Computed values

According to r2SCAN+rVV10, the (0001) facet of Mg1 Si1 Te3 [R-3, #148] has an electron work function of 5.78 eV.